Computed values

## bare MgO(100), C atom (bonded to H and 2 C; one of 5 alike) of intact adsorbed aniline, coverage 0.71 per nm²
PBEsol ΔSCF on r2SCAN+rVV10 geometries results
remark: not checked against measurements
core-level C 1s binding-energy shift (relative to C bonded to H and 2 C in gaseous aniline, a mean over 5 such atoms): -0.34 eV

## amorphous In-Ga-Zn oxide (In:Ga:Zn = 4:1:1), O atom (bonded to 1 In and 2 Ga; 2.95 Å from the defect) at an O vacancy holding one H (charge +1; as H on metal; the missing O was bonded to 2 In, 1 Ga and 1 Zn; nearest metals Ga at 1.9 Å, In at 2.3 Å, Zn at 2.5 Å, In at 2.7 Å and In at 3.9 Å)
r²SCAN results
remark: such values missed their lab check; a learned potential made the glass
quadrupole coupling C_Q of ¹⁷O: 5.97 MHz
field-gradient asymmetry η: 0.61